Calculated properties

NaPd3H2 (Cmmm) | PBEsol, harmonic | lowest zone-centre optic phonon wavenumber calculated with PBEsol (negative when imaginary) 61 cm-1 | highest Γ-point phonon frequency without LO-TO splitting (PBEsol) 947 cm-1 | lowest phonon frequency at cell-doubling q-points (PBEsol, negative if imaginary) 44 cm-1 | most negative imaginary-mode wavenumber calculated with the PBEsol functional (0 if none) 0 cm-1 | ω$_{max}$ (PBEsol phonons) 964 cm-1 | average phonon frequency (PBEsol) 299 cm-1
ScCo (Pm-3m) | PBEsol, harmonic | lowest zone-centre optic phonon wavenumber calculated with PBEsol (negative when imaginary) 222 cm-1 | highest Γ-point phonon frequency without LO-TO splitting (PBEsol) 222 cm-1 | lowest phonon frequency at cell-doubling q-points (PBEsol, negative if imaginary) 140 cm-1 | most negative imaginary-mode wavenumber calculated with the PBEsol functional (0 if none) 0 cm-1 | ω$_{max}$ (PBEsol phonons) 324 cm-1 | average phonon frequency (PBEsol) 195 cm-1